[PBE0-D3(BJ)//ωB97X-D3(BJ)] reactant complex of the gas-phase protolysis Ni(tmeda)Cl2 + H2O2 → Ni(tmeda)(OOH)Cl + HCl, triplet; tmeda: tetramethylethylenediamine (remark: not checked against measurements): ΔH(298 K) relative to separated reactants = -68.0 kJ mol⁻¹
[PBE0-D3(BJ)//ωB97X-D3(BJ)] the reactant complex of the gas-phase oxidative addition Ru(Me-amd)2(CO) + N2H4 → Ru(Me-amd)2(NH2)2(CO), singlet; Me-amd: N,N'-dimethylacetamidinate (remark: not checked against measurements): ΔH(298 K) relative to separated reactants = -112.8 kJ mol⁻¹
[PW6B95-D3(BJ)//ωB97X-D3(BJ)] the product complex of the gas-phase ligand exchange InCl3 + SiF4 → InCl2F + SiClF3, singlet (remark: not checked against measurements): ΔH(298 K) relative to separated reactants = 80.8 kJ mol⁻¹
[r2SCAN-D4//ωB97X-D3(BJ)] the reactant complex of the gas-phase ligand exchange IrCl3 + Al(C2H5)3 → Ir(C2H5)Cl2 + Al(C2H5)2Cl, triplet (remark: not checked against measurements; strong spin-orbit coupling is left out): ΔH(298 K) relative to separated reactants = -102.3 kJ mol⁻¹
[PW6B95-D3(BJ)//ωB97X-D3(BJ)] precursor complex in the gas-phase ligand metathesis of HfH3I with AlH3 giving HfH4 and AlH2I, spin singlet (remark: not checked against measurements): ΔH(298 K) relative to separated reactants = -189.6 kJ mol⁻¹
[PBE0-D3(BJ)//ωB97X-D3(BJ)] pre-reaction complex of the gas-phase protolysis RuCl2(CO)3 + N2H4 → Ru(NH2NH)Cl(CO)3 + HCl, spin singlet (remark: not checked against measurements): ΔH(298 K) relative to separated reactants = -170.2 kJ mol⁻¹
[PBE0-D3(BJ)//ωB97X-D3(BJ)] reaction intermediate of WO2Cl2 + BBr3 → WO2BrCl + BBr2Cl (ligand exchange, gas phase), on the singlet surface, new bonds made with the old ones still present (remark: not checked against measurements): ΔH(298 K) relative to separated reactants = 19.3 kJ mol⁻¹
[PW6B95-D3(BJ)//ωB97X-D3(BJ)] intermediate in the insertion MoO2Cl2(g) + GeH2(g) → MoO2(GeH2Cl)Cl(g), on the singlet surface, new bonds made with the old ones still present (remark: not checked against measurements): ΔH(298 K) relative to separated reactants = -132.7 kJ mol⁻¹